DFT results

According to DFT-HSE06, ScGa2N3 [#156] (with the lattice vectors of ScIn2N3) has a computed band gap of 1.85 eV.
At the DFT (LDA) level, YScInN3 [#44] shows a computed band gap of 1.11 eV.